Simulation summary

crystal  symmetry  method  result
TlCuTa2S4  P3m1  r2SCAN+rVV10  net moment 0.00 μB/atom
ZrSb  Cmcm  r2SCAN meta-GGA  largest atomic moment 0.08 μB; magnetisation 0.03 T; size of the spin polarisation at Fermi level 28 %; lead of parallel spins over the best other order 2 meV per magnetic atom